Computed values

Calculations on a single V adatom on θ-TaN(0001), with a full layer of NH in the places of the next N with transition-state theory on RPBE with rev-vdW-DF2's prefactor (remark: the same calculation in r2SCAN+rVV10 missed its lab check on barriers; an idealized termination) yield a site-to-site jump frequency per path along the easiest direction at 25 °C of 2.3e-13 s⁻¹, a site-to-site jump frequency per path along the easiest direction at 100 °C of 3.3e-08 s⁻¹, a site-to-site jump frequency per path along the easiest direction at 250 °C of 0.026 s⁻¹ and a site-to-site jump frequency per path along the easiest direction at 400 °C of 47 s⁻¹.